{"compound": "Au₃BaSi", "space_group": "I4mm, no. 107", "system": "neutral interstitial barium (Baᵢ), 25-atom simulation cell", "method": "HSE06", "mean density of states in a window of roughly ±0.4 eV centred on EF [states/eV per atom]": 0.305}
{"compound": "NiRhScSi₃", "space_group": "C2/m, no. 12", "system": "gallium replacing silicon (Ga(Si)) (3-fold site), 1 out of 24", "method": "HSE12s", "mean density of states in a window of roughly ±0.4 eV centred on EF [states/eV per atom]": 0.283}